First-principles data

formula & symmetry & theory & remark & energy of mixing from Y4P2Se3 and Y4P2S3 in the P-43m structure [meV/atom] \\
\hline
P2SSe2Y4 & No. 111 & DFT-HSE06 & doubtful: it includes the strain energy of another functional's geometry & -1.056 \\